FeCo2Si6 in P-3m1, (10-12) surface; DFT-r2SCAN; surface energy σ 1.75 J/m^2
orthorhombic Ba$_{2}$ZnBi$_{2}$ in Ibam, No. 72; r²SCAN+rVV10; formation energy -0.94 eV per atom
orthorhombic perovskite zinc metagermanate; DFT-r2SCAN; κ$_{ph}$,a (300 K, r2SCAN BTE) 7.21 W/m·K; b-axis κ$_{l}$ at T = 300 K obtained by solving the BTE with the r²SCAN functional 7.14 W/m·K; κ$_{L}$ along c at 300 K (r2SCAN-BTE) 6.47 W/m·K; phonon mean free path at 50% cumulative lattice thermal conductivity at 300 K (BTE, r2SCAN) 30.8 nm; isotopically pure average lattice thermal conductivity at 300 K (r2SCAN, BTE) 7.06 W/m·K; four-phonon (4ph) share of scattering among the phonons responsible for heat transport at 300 K from the Peierls–Boltzmann equation in r2SCAN 14.0 %
orthorhombic RbCu$_{2}$TaTe$_{4}$ in Ama2, No. 40; r²SCAN+rVV10; bulk modulus 24 GPa
tetragonal BaMg$_{2}$Cd$_{2}$Te$_{5}$ in P-4m2, No. 115; DFT-r2SCAN; bulk modulus 37 GPa
orthorhombic SrCuZn$_{2}$ in Cmcm, No. 63; DFT-r2SCAN; ρ(300 K) 18.2 μΩ·cm
trigonal Mg$_{2}$HgSe$_{3}$(01-13) in P3m1, No. 156; DFT-r2SCAN; surface energy σ 0.45 J/m^2
tetragonal BeBr$_{2}$ (beryllium bromide) in P4$_{2}$/nmc, No. 137; DFT-HSE06; computed bandgap energy 5.30 eV
tetragonal MgTi$_{2}$TaN$_{4}$ in P4/mmm, No. 123; DFT-r2SCAN; bulk modulus 287 GPa
tetragonal BiMgGaS$_{4}$ in P4/nnc, No. 126; r²SCAN+rVV10; average volume per atom 22.6 Å³/atom
Mg2TiWN4 in I-4m2; DFT-r2SCAN; median-to-maximum ratio of the plasma frequencies along the three principal axes 1; integrated solar absorptance A$_{sol}$ of an optically flat surface 50 %; daylight transmittance at a film thickness of 10 nm 60 %; −ε′/ε″ (633 nm) 0.00; spectral reflectance at 633 nm 36 %; difference in %R between polarizations (λ = 633 nm) 11 points
monoclinic Rb$_{4}$Hf$_{4}$Ge$_{3}$O$_{16}$ in Pc, No. 7; r²SCANh; computed bandgap energy 4.81 eV
TiRu4Si3 in I41/amd, (102) surface; DFT-r2SCAN; surface energy σ 2.07 J/m^2
tetragonal YBeSi in I4$_{1}$md, No. 109, spin-orbit: if heavy; DFT-r2SCAN; electrical resistivity of a square nanowire 8 nm wide at 300 K (r2SCAN, with any SOC correction) 34.2 μΩ·cm
orthorhombic AlGe$_{2}$Si$_{2}$As in Pmn2$_{1}$, No. 31; r²SCAN+rVV10; ρ$_{calc}$ 3.87 g/cm3; E$_{hull}$ (compound itself excluded from the hull) 34 meV/atom; cohesive energy per atom 4.26 eV per atom
cubic YMnCu$_{4}$ in F-43m, No. 216; DFT-r2SCAN; formation energy -0.16 eV per atom
cubic V$_{6}$PtZn in Pm-3, No. 200; DFT-r2SCAN; rigidity modulus 97 GPa; elastic modulus (E) 245 GPa
orthorhombic Mo$_{3}$C$_{2}$ in Pmn2$_{1}$, No. 31; DFT-r2SCAN; ρ$_{calc}$ 8.88 g/cm3; E$_{hull}$ (compound itself excluded from the hull) 108 meV/atom; cohesive energy per atom 6.46 eV per atom; density of states at the Fermi energy 0.55 per eV per atom
hexagonal ZrTi$_{2}$B$_{6}$ in P6/mmm, No. 191; DFT-r2SCAN; bulk modulus 252 GPa
rhombohedral Ra$_{6}$IrAg in R3, No. 146; DFT-r2SCAN; ρ$_{calc}$ 5.93 g/cm3; cohesive energy per atom 2.48 eV per atom; density of states at the Fermi energy 0.342 per eV per atom
orthorhombic KTlY$_{2}$Hg$_{2}$Te$_{6}$ in Pmmn, No. 59; DFT-HSE06; computed bandgap energy 1.74 eV
hexagonal Tl$_{2}$Si$_{2}$O$_{5}$ in P6$_{3}$/mmc, No. 194; G0W0 with spin-orbit coupling; computed bandgap energy 5.40 eV
orthorhombic GaAl$_{2}$P$_{3}$(100) in Amm2, No. 38; DFT-r2SCAN; E$_{vac}$ − E$_{VBM}$ 5.51 eV
monoclinic NiHfSi$_{2}$O$_{7}$ in C2, No. 5; r²SCAN+U; bulk modulus 162 GPa
cubic Sr$_{12}$Nd$_{4}$O$_{15}$ in Im-3m, No. 229; DFT-r2SCAN; width of the transparency window above the lowest plasmon 0.00 eV; hyperbolic bandwidth 0.00 eV; C* value in CIELAB colour space 56; lightness index L* 57; a* -21; CIE 1976 colour parameter b* 52
orthorhombic PbLuMn$_{2}$Te$_{8}$ in Amm2, No. 38; r²SCAN+rVV10; maximum local magnetic moment 4.18 μB; saturation magnetic polarisation J$_{s}$ 0.00 T; Fermi-level spin polarization magnitude 0.00 %; energy of the lowest non-ferromagnetic order relative to the ferromagnetic state -387 meV per magnetic atom
monoclinic Sr$_{4}$Si$_{4}$C$_{3}$ in P2$_{1}$, No. 4, temperature: 300; Boltzmann equation in the hybrid HSE06; mean phonon thermal conductivity at 300 K from Boltzmann transport with the HSE06 hybrid functional 0.74 W/m·K; HSE06-BTE phonon thermal conductivity at 300 K, minimised over all directions 0.58 W/m·K; ratio of largest to smallest principal lattice thermal conductivity at 300 K from the phonon Boltzmann equation at the HSE06 level 1.80; average phonon broadening relative to mode frequency at 300 K from the BTE with the HSE06 hybrid functional 4.52 %; ratio of coherences' conductivity κ$_{C}$ to total lattice thermal conductivity at 300 K (Boltzmann equation, HSE06) 34.30 %
Zn2HfTiN4 in Pc; DFT-PBEsol; net magnetization 0.00 μB per atom
CuAu3Ga2Al2Te8 in P-4; DFT-r2SCAN; ρ$_{calc}$ 6.61 g/cm3; E$_{hull}$ (compound itself excluded from the hull) 31 meV/atom; cohesive energy per atom 3.14 eV per atom
Mg6As3P in P-3m1; r²SCAN+rVV10; formation energy -0.76 eV per atom
rhombohedral B$_{9}$C$_{2}$N$_{9}$ in R3m, No. 160; DFT-HSE06; net magnetization 0.00 μB per atom
rhombohedral NaSn$_{2}$N$_{2}$ in R-3m, No. 166; r²SCAN+rVV10; width of the transparency window above the lowest plasmon 0.66 eV; hyperbolic bandwidth 0.70 eV; C* value in CIELAB colour space 2; lightness index L* 65; a* -2; CIE 1976 colour parameter b* 1